Computed values

Compound & Space group & Case & Method & Remark & Result \\
\hline
wurtzite-stannite Cu2MgSiSe4 & - & - & r2SCAN+rVV10, without spin-orbit coupling, over all directions & - & conduction-band effective mass 0.19 m_e \\
Hf6N5(10-1) surface & C2/m & - & DFT (r2SCAN) & - & surface energy 1.67 J m⁻² \\
Zn4Sn4O11 & P1 & - & DFT (r2SCAN) & - & mean atomic volume 11.6 Å3/atom \\
Cr3Rh7 & C2/m & - & DFT (r2SCAN) & 63% if the elements aren't told apart & Wulff area ratio A_{hkl}/A_total for the dominant form 35 % \\
Hg7Cd8ReTe8S8 & P1 & - & hybrid DFT (HSE06) & - & calculated energy gap 0.75 eV \\
BaCu2GeS4 & P3_121 & - & DFT (r2SCAN) & no self-trapped carrier was found & EST (hole) 0.00 eV \\
LaFe2Si2 & I4/mmm & - & DFT-PBEsol & - & B0 127 GPa \\
NiFeV4O12 & P2/m & - & DFT (r2SCAN) & - & B0 61 GPa \\
Ag2Ga2SeS3 & C2 & Hg_Ga defect & the study of a defect (r2SCAN, along one configuration coordinate) & - & full width at half maximum of the defect emission at room temperature 0.18 eV \\
CrIr3 & Pm-3m & - & DFT (r2SCAN) & - & E_form -0.25 eV per atom \\
Ge5Se6 & C2/m & - & r2SCAN+rVV10 & - & E_form -0.17 eV per atom \\
La6BiS4 & Cmcm & no spin & r2SCAN+rVV10 & - & mean atomic volume 28.3 Å3/atom \\